Simulation summary

## W3Nb3Al2C4 in P3m1, No. 156
r²SCAN results
calculated band gap: 0.00 eV